Computed values

Crystal, Space group, Case, Theory, Remark, Result
SiBi₄Se₇, #164, "germanium at the bismuth position (Ge_{Bi}) (site 1 of 2), sublattice concentration 1/12", DFT-PBEsol, doubtful, computed widest gap near the Fermi level 0.264 eV
FeBi₂F₈(010) surface, #12, 11.0 Å thick layer, HISS, doubtful: it includes the strain energy of another functional's geometry, surface energy 0.40 J/m²
CdCoOS, -, "thin (100)-oriented layer, ~11 Å thick, indexed on the ordered crystal's axes, outermost Cd replaced by Ca", DFT-HSE06, -, ionization potential 5.07 eV
Cu2HgSiS4, Pmn21, "Tl substituting for Hg, 1 in 4", GAM, -, computed widest gap near the Fermi level 0.699 eV; computed gap between filled and empty levels 0.000 eV
Y₇Pt₂Se₂, #44, "neutral yttrium-site vacancy (V_{Y}) (next to 2 Pt and 2 Se), calculated in a cell of 33 atoms", HISS, -, density of states within about 0.4 eV of the Fermi level 0.554 states/eV per atom
Cd4Zn2S3Te3, P3m1, "In substituting for Cd (site 2 of 4), 1 in 12", DFT-r2SCAN, "doubtful: the moment doesn't fit the electron count, so bands are partly filled on this k-mesh", net spin moment of the cell 0.780 μB; largest spin moment on one atom 0.198 μB
AgAl₇, #123, -, DFT (LDA), doubtful, density of states within about 0.4 eV of the Fermi level 0.364 states/eV per atom
Hf₄Nb₂C₃N₃, #10, "neutral hafnium-site vacancy (V_{Hf}) (site 2 of 2), calculated in a cell of 24 atoms", HISS, -, density of states within about 0.4 eV of the Fermi level 0.165 states/eV per atom
TaRuFeAl, F-43m, "(110) surface, 12.7 Å film", DFT-r2SCAN, "doubtful: the cells may be in different spin or electronic states, so their differences needn't come from the stated change", work function 4.62 eV
ScCuSSe(100) surface, #12, 18.6 Å thick layer, vdW-DF3-opt1, -, ionization potential 4.90 eV
Ga₆P₂As₃Sb, #25, "neutral interstitial phosphorus (Pᵢ), 24-site supercell, all Δμ = 0 relative to the elemental phases", MACE-MPA-0+D3(BJ) (machine-learned potential), -, formation energy 2.23 eV
CoSb₂O₃Br₂, -, "chlorine at the oxygen position (Cl_{O}) (site 2 of 2) in a sheet, sublattice concentration 1/12", r2SCAN+rVV10, not the ground state; doubtful, electron affinity 3.97 eV
Ga₂S₂Te, #109, "iron at the gallium position (Fe_{Ga}), sublattice concentration 1/16", PET-OMat-S (machine-learned potential), -, substitution energy 1.50 eV
Nb₂MnSi₂(100) surface, #127, 9.5 Å thick layer, DFT-HSE06, not the ground state; doubtful: it includes the strain energy of another functional's geometry, surface energy 2.68 J/m²
Sc2Ir3Rh3B4, P2/m, "Pt substituting for Rh (site 1 of 3), 1 in 6", SevenNet-0 (machine-learned potential), -, substitution energy 0.01 eV
YInV₂O₈(100) surface, #119, 10.5 Å thick layer, r2SCAN+D3(BJ)-ATM, -, computed smallest direct gap 3.082 eV
MgZn₂Te₃, #20, -, SevenNet-0 (machine-learned potential), -, formation energy -0.63 eV per atom
Ta₂RuCo₅, #65, "niobium at the tantalum position (Nb_{Ta}), sublattice concentration 1/8", MACE-MPA-0 (machine-learned potential), -, substitution energy 0.30 eV
V₂CS, #166, -, PBEsol+DMFT, -, computed band gap 0.00 eV
ZrV₉Mo₂Si₄, #1, dopants on nearby sites, DFT-HSE06, -, density of states within about 0.4 eV of the Fermi level 0.749 states/eV per atom
Co₂PtCu₄Al₃, #156, "nickel at the copper position (Ni_{Cu}) (site 4 of 4), sublattice concentration 1/12", DFT-r2SCAN, -, substitution energy -0.13 eV
CaMgGa2, Fm-3m, -, PET-OMAD-S (machine-learned potential), -, formation energy -0.34 eV per atom
InHBr(110) surface, #12, 12.7 Å thick layer, DFT-HSE06, "doubtful: the cells may differ in a second way, such as a distortion that only some of them made, so their differences needn't come from the stated change", electron affinity 2.87 eV
NbRu5Al4, P4/mmm, -, SG4, doubtful: it includes the strain energy of another functional's geometry, formation energy -0.59 eV per atom
Mn₂CoAl, #99, "nickel at the cobalt position (Ni_{Co}), sublattice concentration 1/8", DFT-PBEsol, doubtful, substitution energy 0.04 eV
NiCu, -, "thin (001)-oriented layer, ~8 Å thick ({10-11} of the parent hexagonal lattice), outermost Cu replaced by Pt", DFT-PBEsol, -, net magnetic moment 0.19 μB per atom
Sc₂NiAl, -, "thin (110)-oriented layer, thickness of about 9 Å, with substitution of the outermost Al by In", vdW-DF3-opt1, -, work function 3.99 eV
MgHg₄STe₄(100) surface, #119, 4.5 Å thick layer, N12-SX, -, computed band gap 1.55 eV
PbSn₄S₅(100) surface, #79, 4.6 Å thick layer, DFT-PBEsol, -, electron affinity 4.22 eV
SrMgCuF8, Cm, -, r2SCAN0, -, onset of strong absorption (10 per μm) 2.926 eV; reflectance at 589 nm 13.50 %; refractive index at 589 nm 2.162; extinction coefficient at 589 nm 0.000; refractive index at 193 nm 1.098; extinction coefficient at 193 nm 1.017
Ag₂Nb₃Se₆Te(010) surface, #38, 5.1 Å thick layer, DFT-HSE06, -, computed band gap 0.00 eV
Ti₆CSb, #148, "tin at the antimony position (Sn_{Sb}), sublattice concentration 1/4", DFT-HSE06, -, substitution energy 0.48 eV